Computed values

compound & space group & system & theory & remark & E$_{vac}$ − E$_{F}$ [eV] \\
\hline
cubic InPdPtY & F$\bar{4}$3m & (1 1 0) facet, d$_{slab}$ = 11.8 Å & rVV10 & - & 3.90 \\
tetragonal Ga$_{3}$RhSr & I4mm & (1 0 0) facet, d$_{slab}$ = 8.7 Å & HSE06 & - & 3.33 \\
NiPt & - & (001) film, about 8 Å thick, with Ru for the outermost Ni & HSE06 & doubtful: the cells may be in different spin or electronic states, so their differences needn't come from the stated change & 5.30 \\
monoclinic Cr$_{2}$Zr$_{3}$N$_{5}$ & C2/m & (1 0 0) facet, d$_{slab}$ = 4.4 Å & HSE06 & doubtful & 4.05 \\
UAl3 & Pm-3m & (111) surface, 4.9 Å film & PBEsol & not the ground state & 3.70 \\
Heusler GaNi$_{2}$Zr & - & (1 1 0) facet, d$_{slab}$ = 10.7 Å & rev-vdW-DF2 & - & 4.08 \\
PdAu3Al & C2/m & (110) surface, 11.4 Å film & HISS & - & 4.76 \\
tetragonal Al$_{5}$Ni$_{4}$Nb & P4/mmm & (1 1 0) facet, d$_{slab}$ = 8.1 Å & PBEsol & - & 4.62 \\